DFT results

crystal & space group & system & method & result \\
\hline
RbKPb₂I₆ & R3, no. 146 & neutral K self-interstitial, 30-atom cell, from the pure elements & MACE-MPA-0 (machine-learned potential) & energy of formation -1.67 eV \\
AgCu₂MnSe₄ & I-42m, no. 121 & Mn-site Ni, 1 in 4 & PBEsol & density of electronic states g(E) within roughly 0.4 eV on either side of the Fermi level 0.599 states/eV per atom; spin polarization around the Fermi energy 24.58 %; net magnetic moment of the simulation cell (spin only) 7.151 Bohr magnetons; largest single-site spin moment (m_max) 2.862 Bohr magnetons \\